Calculated properties

Compound; System; Functional; Remark; Result
the reaction ring-C6* → chain-C6* on Ni-terminated δ-Ni2Si(100) (axes b < a < c); chain-C6: a chain of bare carbon atoms, ring-C6: a ring of bare carbon atoms; rev-vdW-DF2; not checked against measurements; reaction energy E_rxn, non-interacting separate adsorbates -1.51 eV
Si₃₂P₄O₇₄ supercell representing PSG with Si/P = 8; reaction P-O + H2O → P-OH + H-O of one molecule with one P-O bond, lowest found in a search over such bonds; r²SCAN+rVV10; "this method missed its lab check on reaction energies; the glass is a bond-switching model"; energy of reaction from the separated gas molecule and glass, negative when energetically favored -0.83 eV
amorphous SiO2 with 4.1 OH per nm²; "reaction [C2H3O2]* + Hf(NO3)4 → NO3* + [C2H3O2]Hf(NO3)3 at a full inhibitor layer of acetic acid (bound by AcOH + OH* → C2H3O2* + H2O; 3.4 per nm²), 1.45 nm² cell"; rev-vdW-DF2//r²SCAN+rVV10; "not checked against measurements; one patch of a glass that a learned potential made; the slab has a lower form"; "E(adsorbed products) − E(separated reactants) -0.69 eV; reaction energy from the separated reactants to the separated products 0.27 eV"
bare Cu(111); "reaction ethanedithiol → C2H5S2* + H* (by S-H scission; ethanedithiol = 1,2-ethanedithiol), 0.88 nm² cell"; RPBE//r²SCAN+rVV10; not checked against measurements; reaction energy to the adsorbed products relative to the separated reactants (annealed surface) -0.30 eV
reaction Al(Me-amd)(C2H5)* → Al(C2H5)* + Me-amd* on Al-terminated θ-CuAl2(001); Me-amd: N,N'-dimethylacetamidinate; r²SCAN+rVV10//rev-vdW-DF2; this method puts whole depositions too far uphill; reaction energy E_rxn, non-interacting separate adsorbates 0.18 eV
reaction Me-amd* → CH3NC(CH3)NCH2* + H* on Ru/Si-terminated CsCl-type RuSi(110); Me-amd: N,N'-dimethylacetamidinate; r²SCAN+rVV10//rev-vdW-DF2; not checked against measurements; reaction energy E_rxn, non-interacting separate adsorbates 0.54 eV
dissociation of adsorbed CH₃CH(CH₃)CH(CH₃)CH₃ into adsorbed CH₃CH(CH₃)C(CH₃)CH₃ and H on Ru(101̄1); -; rev-vdW-DF2; not checked against measurements; reaction energy E_rxn, non-interacting separate adsorbates -0.10 eV
H₂* + F* → HF* + H* on an Si/Ti-terminated Ti₅Si₃(0001) slab; -; optB88-vdW//rev-vdW-DF2; "not checked against measurements; the program warned about an electronic state"; reaction energy E_rxn, non-interacting separate adsorbates 1.16 eV
reaction TiCp(NH)Cl2* → TiCpNCl2* + H* on N/Ti-terminated TiN(100); -; optB88-vdW//rev-vdW-DF2; this method puts whole depositions too far uphill; reaction energy E_rxn, non-interacting separate adsorbates 0.52 eV
hydroxylated m-ZrO₂(1̄11) surface (4.5 bridging OH/nm²); "reaction Ru(tmm)(CO)3 → Ru(tmm)(CO)2* + CO (Ru(tmm)(CO)3 = tricarbonyl(trimethylenemethane)ruthenium) at a full inhibitor layer of butanethiol (bound by BuSH + OH* → C4H9S* + H2O; 3.0 per nm²), less one molecule per cell,, 1.33 nm² cell"; HSE06-D3(BJ)//r²SCAN+rVV10; "not checked against measurements; other bonds change too"; "E(adsorbed products) − E(separated reactants) 0.07 eV; reaction energy from the separated reactants to the separated products 0.39 eV"
elementary step cyclo[CH(SiH)CHCHCHCH]* → cyclo[CH(Si)CHCHCHCH]* + H* over Si-terminated MoSi₂(112) (tetragonal phase); -; RPBE//rev-vdW-DF2; "not checked against measurements; the surface itself rearranges"; reaction energy E_rxn, non-interacting separate adsorbates -0.38 eV
Ir(CO)(ads) → Ir(ads) + CO(ads) on Ir(211); -; rev-vdW-DF2; this method puts whole depositions too far uphill; reaction energy E_rxn, non-interacting separate adsorbates -0.03 eV
elementary step *Al(CH₃) + *H → *Al + *CH₄ over Rh(111); -; rev-vdW-DF2; this method puts whole depositions too far uphill; reaction energy E_rxn, non-interacting separate adsorbates 0.61 eV
SiH* + * → H* + Si* on Co(0001), with * a surface site; -; r²SCAN+rVV10//rev-vdW-DF2; not checked against measurements; reaction energy E_rxn, non-interacting separate adsorbates -0.10 eV
the reaction AlClI* → AlCl* + I* on Al-terminated Al3Ta(110); -; optB88-vdW//rev-vdW-DF2; this method puts whole depositions too far uphill; reaction energy E_rxn, non-interacting separate adsorbates 0.39 eV
amorphous HfO₂ with 6.7 OH per 100 Å² of surface; reaction GeH4 → GeH3* + H* (with the H going to the surface's O), 1.19 nm² cell; HSE06-D3(BJ)//r²SCAN+rVV10; "not checked against measurements; one patch of a glass that a learned potential made; other bonds change too"; E(adsorbed products) − E(separated reactants) 0.20 eV
splitting of surface-bound SiCl₃N(C(CH₃)(NCH₃))(CH₃) into surface-bound SiCl₂N(C(CH₃)(NCH₃))(CH₃) and one Cl adatom on the IrSi(011) slab terminated by silicon (bulk cell edges b < a < c); -; optB88-vdW//rev-vdW-DF2; "not checked against measurements; a lower, chelated state may have been missed"; reaction energy E_rxn, non-interacting separate adsorbates -1.93 eV
bare platinum(111); reaction Si(nPr)(OMe)3 → Si(nPr)(OMe)2* + OMe* (Si(nPr)(OMe)3 = trimethoxy(propyl)silane), 1.07 nm² cell; optB88-vdW//r²SCAN+rVV10; "not checked against measurements; its electronic state is in doubt"; E(adsorbed products) − E(separated reactants) -0.49 eV
Co(CH₂CHCH₂)(CO)₃* fragmentation step giving Co(CH₂CHCH₂)(CO)₂* + CO* on a CoSi(100) slab with an Co/Si mixed termination; -; r²SCAN+rVV10//rev-vdW-DF2; "this method puts whole depositions too far uphill; the energy of spin polarization is rev-vdW-DF2's; the slab's lower magnetic state isn't used"; reaction energy E_rxn, non-interacting separate adsorbates -1.96 eV
Si(111), with one H on each top Si atom; etch step (*Si)GeHF2 → *SiH + GeF2(g) (GeF2 leaving), 1.15 nm² cell; RPBE//r²SCAN+rVV10; not checked against measurements; surface reaction energy before product desorption 0.20 eV
fluorinated bixbyite In2O3(111), with 3.4 bridging F per nm²; etch step *InF + HCl(g) → *InF-Cl + H (on 1 O) (HCl splitting its H-Cl bond), at a site with one In that starts bonded to O at 2.15, O at 2.16, O at 2.20, O at 2.25, O at 2.27 and F at 2.28 Å, 1.78 nm² cell; RPBE//r²SCAN+rVV10; "not checked against measurements; other bonds change too; the product isn't quite the equation's"; E(product) − E(separated reactants) -0.65 eV
amorphous phase of CaMgSi₂O₆; reaction Ca-O + H2O → Ca-OH + H-O of one molecule with one Ca-O bond, at one 2.24 Å bond picked for a low transition state, with the attacked Ca bonded to 5 O, and the leaving O to 1 Si, 1 Mg and 1 Ca at angles of 99° and 107° to the bond; PBE0-D3(BJ) on r²SCAN+rVV10 geometries; "the same calculation in r2SCAN+rVV10 missed its lab check on reaction energies; a learned potential made the glass; other bonds change too; the search is unsure in glasses with a metal; the attacked bond doesn't fully break"; energy of reaction from the separated gas molecule and glass, negative when energetically favored -0.92 eV
amorphous WO3 with 4.1 OH per nm² (a model of tungsten's native oxide); reaction O-H* + Ru(dmpd)2 → O-Ru(dmpd)* + Hdmpd (Ru(dmpd)2 = bis(2,4-dimethylpentadienyl)ruthenium), 1.46 nm² cell; r²SCAN+rVV10; "not checked against measurements; one patch of a glass that a learned potential made"; "E(adsorbed products) − E(separated reactants) -1.38 eV; reaction energy from the separated reactants to the separated products -0.25 eV; reaction energy for desorption of the gaseous product 1.13 eV"
dissociation of adsorbed CH₃C(CH)CH₂ into adsorbed CH₃C(CH)CH and H on W(110); -; r²SCAN+rVV10//rev-vdW-DF2; not checked against measurements; reaction energy E_rxn, non-interacting separate adsorbates -0.64 eV